PBEsol+D3 gives Al6As5P (Cm) (remark: doubtful: it includes the strain energy of another functional's geometry) a formation energy from the elements of -0.46 eV per atom.

PET-OMat-S (machine-learned potential) predicts that an InAlN2(100) slab (Pna21) (11.4 Å film) has a surface energy σ of 1.60 J m-2.

r2SCAN+D3(BJ) gives a free-standing 2D crystal of HfSnS2Se2 (P2/m) (1 layer) an energy of cleavage of 0.30 J m-2.

r2SCAN gives a F atom occupying an O lattice site (site 4 of 4) in Re3MoO12 (P4/mmm) (1 in 24) a cell parameter a of 5.326 Å, a unit cell dimension c of 7.508 Å, an average distance from the dopant site to its 2 nearest neighbors of 1.980 Å and a ΔV_atom/V_atom of 0.499 %.